Computed values

compound  symmetry  system  theory  maximum power factor per unit relaxation time (PF/τ) at 300 K [×10¹⁰ W/(m K² s)]  maximum power factor per unit relaxation time (PF/τ) at 600 K [×10¹⁰ W/(m K² s)]  maximum power factor per unit relaxation time (PF/τ) at 900 K [×10¹⁰ W/(m K² s)]
ErLiS2  #166  positive charge carriers (holes)  HSE06  10  34  61